Computed values

* CaPtSiGe2 (I4mm), La substituting for Ca, 20% La: r²SCAN+D3(BJ)-ATM average DOS within approximately ±0.4 eV of the Fermi level 0.293 states/eV per atom
* TaSn3S7Se (P3m1): r²SCAN+D3(BJ) average DOS within approximately ±0.4 eV of the Fermi level 0.189 states/eV per atom
* Ti5CrSi2 (#115): WC average DOS within approximately ±0.4 eV of the Fermi level 1.417 states/eV per atom
* WMoRu5Ag (#38): r²SCAN average DOS within approximately ±0.4 eV of the Fermi level 0.731 states/eV per atom
* TiNb2 (#139), Zr on the Ti site, 1/9 substitution: r²SCAN+SOC average DOS within approximately ±0.4 eV of the Fermi level 1.496 states/eV per atom
* Ti5Te4 (#87): rVV10 average DOS within approximately ±0.4 eV of the Fermi level 0.918 states/eV per atom
* A15 Nb3Pt, vanadium on the Pt site, 1/8 substitution: r²SCAN+rVV10 average DOS within approximately ±0.4 eV of the Fermi level 0.931 states/eV per atom
* NbMo3N4 (#156), W on the Nb site (site 1 of 2), 25% W substitution: PBEsol average DOS within approximately ±0.4 eV of the Fermi level 0.368 states/eV per atom
* NdOI (#129): rev-vdW-DF2 average DOS within approximately ±0.4 eV of the Fermi level 1.726 states/eV per atom, near-EF spin polarization 100 %, largest atomic spin magnetic moment 2.872 μ_B
* Zr6RhBi2 (#189), Ge on the Bi site, 1/6 substitution: PBEsol average DOS within approximately ±0.4 eV of the Fermi level 0.880 states/eV per atom
* Co3N (#182), Br on the N site, 1/6 substitution: LDA average DOS within approximately ±0.4 eV of the Fermi level 1.332 states/eV per atom, near-EF spin polarization -33.49 %, total magnetization of the cell 12.63 μ_B, largest atomic spin magnetic moment 0.749 μ_B
* MgLa2Y (#99), Hf on the Y site, 1/8 substitution: r²SCAN+SOC (remark: doubtful: the cells may differ in a second way, such as a distortion that only some of them made, so their differences needn't come from the stated change) average DOS within approximately ±0.4 eV of the Fermi level 1.161 states/eV per atom